{"compound": "amorphous Si28B6P4O75 (BPSG, 3 B : 2 P : 14 Si)", "system": "reaction Si-O + HCl → Si-Cl + H-O of one molecule with one Si-O bond, at a typical Si–O–Si linkage of 150°, breaking bond 1.61 Å, target Si bonded to 4 O, leaving O to 2 Si", "method": "rev-vdW-DF2 on r²SCAN+rVV10 geometries", "remark": "not checked against measurements; the glass is a bond-switching model", "energy of the molecule beside the bond before it reacts (relative to the free gas and the empty glass) [eV]": -0.33}
{"compound": "the aqueous cleavage of the Si-Ge bond of Si(GeH3)(OH)F-GeH3 (a cluster model of SiGe) by HF2⁻", "system": "3 further explicit waters, etchant at 1 mol/L, associative path", "method": "ωB97M-V/SMD//B3LYP-D4", "remark": "this method missed its lab check; the vibrations don't confirm a saddle", "Gibbs energy of the second transition state relative to the separated reactants (Si-Ge breaks, 25 °C) [kJ/mol]": 35.1}
{"compound": "H loss from adsorbed N2H4 to give NH2NH* and H* on Ir(111) after preadsorption of 1.9 C5H5 per nm²", "system": "supercell area of 1.61 nm²", "method": "optB88-vdW//rev-vdW-DF2", "remark": "the same calculation in rev-vdW-DF2 missed its lab check on clean surfaces' barriers; the layer has a lower arrangement that the search missed; any barrier to entering the layer is left out", "energy of the transition state relative to the gas-phase reactant [eV]": -0.51}
{"compound": "an extra Ni atom in amorphous AlN", "system": "charge -1, Fermi level at mid-gap, mean over cells' lowest sites", "method": "DFT-r2SCAN", "remark": "not checked against measurements; a learned potential made the glass; charge or spin leaves the guest in some cells", "solution energy (against bulk Ni) [eV]": 2.02, "solution energy (against a free Ni atom) [eV]": -2.57}
{"compound": "InP", "space_group": "F-43m", "system": "ordered alloy with N on 1 of 8 P sites, neutral In8P7N cell of symmetry F-43m, in tension along [111], other stresses relaxed", "method": "DFT-r2SCAN", "remark": "past the peak, where the crystal may have given way", "volume change (at 10.3% tensile strain) [%]": 7.5}
{"compound": "amorphous In-Ga-Zn oxide (In:Ga:Zn = 1:2:1)", "system": "Zn atom (bonded to 4 O; 3.03 Å from the defect) at interstitial H (charge +1; as a hydroxyl; nearest metals Ga at 2.5 Å, In at 2.7 Å, In at 3.0 Å, Zn at 3.0 Å and Ga at 3.1 Å)", "method": "HSE06 on r²SCAN geometries", "remark": "such values missed their lab check; a learned potential made the glass; the sign means little, as η is near 1", "quadrupole coupling C_Q of ⁶⁷Zn [MHz]": -19.8}
{"compound": "interstitial O near the interface of Hf0.5Zr0.5O2/SiO2 on Si(001)", "system": "1.5 Å into the amorphous SiO2 from interface 2, the first interface of SiO2 with Hf0.5Zr0.5O2, bonded to 1 O + 1 Si at charge 0, bonded to 2 Si at charge -2", "method": "DFT-HSE06", "remark": "one site in one model; the defect moves or rebonds away from this site; not converged with the cell's size; its depth differs with its charge; this method missed its lab check", "effective correlation energy U (charge -1) [eV]": -1.15}
{"compound": "adsorbed N atom on the Nb(110) surface", "system": "1.6 N atoms per nm², energetically preferred site", "method": "RPBE on rescaled rev-vdW-DF2 geometries", "remark": "the same calculation in rev-vdW-DF2 missed its lab check on pure metals", "adsorption energy (N taken from gaseous NH3 minus 3/2 H2, negative if exothermic) [eV]": -1.43}
{"compound": "rock-salt PbSe", "system": "Zn_{Pb} defect", "method": "DD-RSH-CAM", "distance from the Zn atom to its nearest neighbour, Se (charge 0) [Å]": 2.56, "displacement of the Zn atom from the lattice site (charge 0) [Å]": 0.62}
{"compound": "HfO2/SiO2 (IL)/Si(001)", "system": "O atom (bonded to 2 Si at 1.62 to 1.64 Å with an angle of 149°; 2.0 Å from the defect's centre; at the Si/SiO2 interface at the channel's lower face) at a Si dangling bond (backed by two Si and one O) with added F (charge 0; 0.1 Å into the amorphous SiO2 from the Si/SiO2 interface at the channel's lower face) in a stack", "method": "PBEsol ΔSCF on HSE06 geometries", "remark": "atoms' shifts narrowly missed their lab check; one small model of the interface", "core-level O 1s binding-energy shift (relative to the mean line inside the amorphous SiO2 on the channel's upper face without the defect) [eV]": -1.00, "initial-state part of the O 1s shift (relative to the mean line inside the amorphous SiO2 on the channel's upper face without the defect) [eV]": -0.04, "final-state (screening) part of the O 1s shift (relative to the mean line inside the amorphous SiO2 on the channel's upper face without the defect) [eV]": -0.96}
{"compound": "Al2O3/In-terminated InP(001)", "system": "In dangling bond (backed by two P and one O) (charge +1; 0.9 Å into the InP from the interface; nearest its centre are In at 0.0 Å, O at 2.1 Å and P at 2.5 Å) in a stack", "method": "PBEsol on HSE06 geometries", "remark": "atoms' shifts narrowly missed their lab check; one small model of the interface; includes a wider rearrangement of the stack", "initial-state In 3d binding-energy shift caused by the defect (one atom 0.0 Å from the defect's centre) [eV]": 0.99, "initial-state O 1s binding-energy shift caused by the defect (one atom 2.1 Å from the defect's centre) [eV]": 0.52, "initial-state P 2p binding-energy shift caused by the defect (one atom 2.5 Å from the defect's centre) [eV]": 0.16, "initial-state P 2p binding-energy shift caused by the defect (one atom 2.6 Å from the defect's centre) [eV]": 0.53, "initial-state Al 2p binding-energy shift caused by the defect (one atom 3.5 Å from the defect's centre) [eV]": 0.31, "initial-state In 3d binding-energy shift caused by the defect (one atom 3.6 Å from the defect's centre, the lower in value of 2 sorts there) [eV]": 0.16}
{"compound": "additional tin atom in an amorphous Si-rich SiN:H matrix with 13 atomic percent hydrogen", "system": "charge state 0, averaged over the lowest-energy site in each cell", "method": "PBEsol on r²SCAN geometries", "remark": "not checked against measurements; the glass is a bond-switching model", "solution energy (against bulk Sn) [eV]": 1.40, "solution energy (against a free Sn atom) [eV]": -2.17}
{"compound": "sublimation K4(OSiMe3)4(s) → K4(OSiMe3)4(g)", "system": "F-43c molecular crystal with 2 formula units in the primitive unit cell", "method": "r²SCAN+rVV10//rev-vdW-DF2", "remark": "the same calculation in rev-vdW-DF2 missed its lab check on differences between like compounds", "static sublimation energy (no vibrations) [kJ/mol]": 194.6, "sublimation enthalpy at 298 K [kJ/mol]": 187.5}
{"compound": "alpha-Al2O3", "space_group": "R-3c", "system": "Y on Al's site next to Y on Al's site, charge +1, spin 1/2, about C1 symmetry, nucleus: Al with 6 O at 1.80 to 2.01 Å, 1.97 Å from the atom with the most spin", "method": "DFT-HSE06", "remark": "the isotropic part lacks core polarization", "isotropic ²⁷Al hyperfine coupling a [MHz]": -16.1, "axial ²⁷Al hyperfine coupling b (A∥ = a + 2b) [MHz]": -0.52}
{"compound": "amorphous InGaZnO4 with a low mass density of 5.53 g cm⁻³", "system": "O atom (of a hydroxyl; neighbours In at 2.13 Å (which has 6 O), In at 2.13 Å (5 O); H at 0.972 Å; 0.97 Å from the defect) at interstitial H (charge +1; as a hydroxyl; nearest metals In at 2.6 Å, In at 2.7 Å, Zn at 2.8 Å, Zn at 3.0 Å and In at 3.1 Å)", "method": "r²SCAN with a full core hole", "remark": "such values missed their lab check; a learned potential made the glass", "shift of the onset of the O K-edge absorption (relative to the same atom without the defect) [eV]": 2.27, "shift of the centroid of the O K-edge absorption (relative to the same atom without the defect) [eV]": 0.94}
{"compound": "clean Mo(110)", "system": "C atom (bonded to 3 H and C; one of 12 alike) of intact adsorbed Hf(OtBu)4, coverage 0.65 × 10¹⁴ cm⁻²", "method": "PBEsol ΔSCF on r²SCAN+rVV10 geometries", "remark": "its lab check passed, but had no case like this", "core-level C 1s binding energy (from the Fermi level, calibrated to one measured line) [eV]": 284.80}